At the HSE06 level, the (10-1) surface of Ge2TeS (P21/m) (ending in Te over Ge, from the bulk band edges) shows an IP of 4.69 eV. At the HSE06 level, the (0001) Ca10V3O24P3F2 surface (P-6) (outermost layer half a plane of Ca, subsurface 3 O and Ca3V3O6F, from the bulk band edges) shows an IP of 7.39 eV. At the r2SCAN+rVV10 level, the (20-1) surface of Pt2SnSe6 (C2/m) (ending in Se over 2 Se, from the bulk band edges) shows an IP of 5.46 eV. According to r²SCAN, the (10-10) surface of BiHfSbO6 (P-31c) (ending in Sb (out of HfSb) over half a plane of O, half a plane of O, Hf (out of HfSb) and Bi2O4, from the bulk band edges) has an IP of 5.87 eV. At the HSE06 level, the (11-20) AlBaSiH surface (P3m1) (outermost layer AlBaSiH, subsurface AlBaSiH, from the bulk band edges) shows an IP of 4.04 eV. At the HSE06 level, the (101) AlCuTeS surface (I2_12_12_1) (outermost layer Te, subsurface Al, from the bulk band edges) shows an IP of 5.56 eV. At the HSE06 level, the (11-20) phenakite-type MoLi2O4 surface (outermost layer O, subsurface 2 O, from the bulk band edges) shows an IP of 9.43 eV. At the r2SCAN+rVV10 level, the (100) C16H8In2O10 surface (I4_122) (outermost layer H (out of In2H), subsurface half a plane of H2O4, 2 O, 2 In (out of In2H) and 2 C, from the bulk band edges) shows an IP of 6.69 eV.